Computed values

Compound, Space group, Theory, ⟨d⟩ from the I site to its 2 NNs [Å]
Ta2N2PI, Pc, GGA-PBE, 2.947
BiI3, C2/m, PBE+D3(BJ), 3.094